## wurtzite zinc oxide, vanadium on the Zn site
r2SCAN with HSE06 band edges results
remark: less sure for a partly filled d or f shell; an unsure finite-size correction; the host's gap may be too narrow; this method missed its lab check
transition level above valence band (+3/+2): 1.01 eV
transition level below conduction band (+3/+2): 1.54 eV

## diamond-cubic germanium (Fd-3m, cubic), substitutional Br impurity (BrGe)
G₀W₀@r2SCAN + r2SCAN relaxation energies results
remark: an unsure finite-size correction; spin-orbit coupling matters here, and is left out; not converged with the cell's size; not checked against measurements
transition level above valence band (+1/0): 0.50 eV

## boron carbide (Cm, monoclinic), Cl in an interstitial position (Cl_i)
DD-RSH-CAM results
remark: a lower state may be missing; this method missed its lab check
transition level above valence band (-2/-3): 3.03 eV
transition level below conduction band (-2/-3): 0.98 eV

## Hf substitution at W paired with a neighbouring H adatom, free-standing 2D 2H-WSe2
r2SCAN+rVV10 results
remark: depends on the cell's size; the same atoms are lower as another defect; such values missed their lab check
transition level above valence band (+1/0): -0.25 eV
transition level below conduction band (+1/0): 1.95 eV
transition level relative to the vacuum level (+1/0): -5.59 eV

## zinc-blende gallium phosphide, Ti on the Ga site (TiGa), in its lowest form at each charge
HSE06 results
remark: not checked against measurements
transition level above valence band (+1/0): 0.57 eV
pressure coefficient of the transition level's height above the valence band (+1/0): 4 meV/GPa
pressure coefficient of the transition level's depth below the conduction band (+1/0): -24 meV/GPa
experimental value: GaP (F-43m): defect level above the valence band = 1 eV (for Ti, donor)

## monoclinic hafnium oxide (P21/c, monoclinic), vanadium on the Hf site, net spin 2 μB at charge -1 and 3 μB at charge -2
DD-r2SCAN results
transition level above valence band (-1/-2): 4.95 eV
transition level below conduction band (-1/-2): 1.63 eV

## ordered Sc0.125Al0.875N (Cm, monoclinic), P in an interstitial position (P_i), an ordered alloy
HSE06 results
remark: a lower state may be missing; the guest may have taken a host atom's site; the host's gap may be too narrow; this method missed its lab check
transition level above valence band (-1/-3): 4.95 eV
transition level below conduction band (-1/-3): 0.42 eV

## an extra Ir atom in hydrogenated amorphous silicon carbonitride (SiCN:H) with 39% H, mean over cells' lowest sites
r²SCAN results
remark: not checked against measurements; the glass is a bond-switching model
transition level above valence band (+1/0): 1.58 eV
transition level above valence band (0/-1): 2.04 eV

## tetragonal barium titanate (P4mm, tetragonal), Cl on the O site (ClO), on the 1b site with 2 Ti neighbours at a mean 2.05 Å
DD-RSH-CAM results
remark: the perfect host is probably unstable at 0 K; this method missed its lab check
transition level above valence band (+1/0): 3.48 eV
transition level below conduction band (+1/0): 0.88 eV

## alpha-calcium fluoride, H in an interstitial position complexed with H in an interstitial position (H_i–H_i), in its lowest form at each charge
r²SCAN results
remark: the pair may not be bound; not checked against measurements
transition level above valence band (+2/0): 2.72 eV
pressure coefficient of the transition level's height above the valence band (+2/0): -35 meV/GPa
pressure coefficient of the transition level's depth below the conduction band (+2/0): 102 meV/GPa

## In substituting for N in free-standing single-layer h-BN
r2SCAN+rVV10 with spin–orbit coupling results
remark: such values missed their lab check
transition level above valence band (+1/0): 1.24 eV
transition level relative to the vacuum level (+1/0): -4.80 eV
transition level above valence band (0/-1): 4.22 eV
transition level relative to the vacuum level (0/-1): -1.82 eV

## ferroelectric lithium niobate (R3c, rhombohedral), Ru in an interstitial position (Ru_i)
HSE06 results
remark: a lower state may be missing; less sure for a partly filled d or f shell; the host's gap is unsure; the guest may have taken a host atom's site; this method missed its lab check
transition level above valence band (+2/+1): 4.35 eV
transition level below conduction band (+2/+1): 0.88 eV
transition level above valence band (+1/0): 4.62 eV
transition level below conduction band (+1/0): 0.61 eV

## zinc-blende aluminum arsenide, C on the As site complexed with H in an interstitial position (C_As–H_i), in its lowest form at each charge
HSE06 results
remark: not checked against measurements
transition level above valence band (0/-2): 1.65 eV
pressure coefficient of the transition level's height above the valence band (0/-2): -37 meV/GPa
pressure coefficient of the transition level's depth below the conduction band (0/-2): 16 meV/GPa

## ordered Ga0.125Al0.875N (Cm, monoclinic), Sn on the Ga site (SnGa), an ordered alloy
DD-RSH-CAM results
remark: this method missed its lab check
transition level above valence band (+1/-1): 5.12 eV
transition level below conduction band (+1/-1): 0.87 eV

## O_i in a melt-quenched a-InGaZnO4 model, dT/dt = -270 K/ps during the quench, at a site where it rests at charge 0 as a peroxide ion, with O bonded to Zn at 1.94 Å, Zn at 1.98 Å, and O bonded to Zn at 1.93 Å, In at 2.15 Å
HSE06 results
remark: a learned potential made the glass; not checked against measurements, and a related check on crystals missed; one site in one model
transition level above valence band (0/-2): 1.67 eV

## one Co interstitial in FSG (SiOF) with 7% F, mean over cells' lowest sites
DD-PBE0 on r2SCAN geometries results
remark: not checked against measurements; the glass is a bond-switching model; an electronic state is unsure
transition level above valence band (+1/0): 7.33 eV
transition level above valence band (0/-1): 8.12 eV